Calculated properties

According to r2SCAN+rVV10, MgRhBi in F-43m has a cell volume per atom of 21.1 Å³/atom. At the DFT (r2SCAN) level, HfMoZn4 in F-43m shows a bulk modulus of 153 GPa. According to Boltzmann equation in r2SCAN+rVV10, In2SiTe in I-42d has a relative coherence contribution to the lattice thermal conductivity at 300 K (BTE, r2SCAN) of 1.22 %, a κL,max/κL,min at 300 K (r2SCAN, BTE) of 1.20, a r2SCAN BTE phonon thermal conductivity κph in the direction of poorest heat conduction at 300 K of 5.44 W m-1 K-1, a r2SCAN BTE mode-averaged phonon linewidth normalized by frequency at 300 K of 0.75 % and a directionally averaged lattice thermal conductivity κL at 300 K from the r2SCAN phonon BTE of 6.18 W m-1 K-1. According to Boltzmann equation in r2SCAN, with Hg's mass set to 112.4, HgBe2Te3 in Cc (temperature: 300, mass of: Hg, mass: 112.4) has an off-diagonal share of the phonon thermal conductivity at 300 K from r2SCAN Boltzmann transport with one atomic species assigned a different mass of 2.42 %, a 4-phonon to total scattering rate ratio τ_4ph⁻¹/τ_tot⁻¹ for heat-carrying modes with one element's mass rescaled (phonon BTE, r2SCAN, 300 K) of 13.1 %, a phonon mean free path at 50% cumulative lattice thermal conductivity at 300 K (BTE, r2SCAN, one element's mass changed) of 197.4 nm, an a-axis lattice thermal conductivity κ_lat at 300 K with mass substitution on one element (r2SCAN, phonon BTE) of 4.30 W m-1 K-1, a r2SCAN lattice thermal conductivity κ_lat in the b direction at 300 K from the Boltzmann transport equation with one element's mass altered of 3.97 W m-1 K-1 and a κL along c at 300 K (r2SCAN BTE, mass of one atomic species changed) of 4.15 W m-1 K-1. According to DFT (r2SCAN), the (30-31) surface of ThAl3 in P63/mmc has an E_vac − EF of 3.68 eV. According to time-dependent r2SCAN, Sc5Si2Se2 in Cmce has an energy of the dominant peak in the electron energy-loss spectrum from time-dependent DFT of 17.5 eV. According to r2SCAN, with independent particles, Sc6ZnTe2 in P-62m (gap: HSE06, wavelength: 248, period: 100, width: 30, height: 225) has a refractive index n of the film at 248 nm of 2.31 and an extinction coefficient κ of the film at a wavelength of 248 nm of 1.98. According to DFT (r2SCAN), Sr4Al6O12Se in I-43m has a bulk modulus of 88 GPa. According to Boltzmann equation in r2SCAN, Y6WO12 in R-3 has a r2SCAN coherence fraction κC/(κP + κC) at 300 K of 11.9 %, a κL,max/κL,min at 300 K (r2SCAN, BTE) of 1.33, a r2SCAN BTE phonon thermal conductivity κph in the direction of poorest heat conduction at 300 K of 4.06 W m-1 K-1, a mean phonon Γ/ω (r2SCAN, 300 K) of 2.5 % and a directionally averaged lattice thermal conductivity κL at 300 K from the r2SCAN phonon BTE of 4.51 W m-1 K-1. According to DFT (r2SCAN), the (121) surface plane of La3YSc4O12 in Pm has a surface formation energy of 1.30 J/m2. According to a calculation of effective masses (r2SCAN on HSE06's structure, without spin-orbit coupling), Sr3P2O2S6 in C2/m has a VB1–VB2 splitting at the VBM of 1.09 eV. At the r2SCAN+rVV10 level, Ba2Zn3F10 in C2/m shows a shear modulus G of 32 GPa and an elastic modulus (E) of 85 GPa.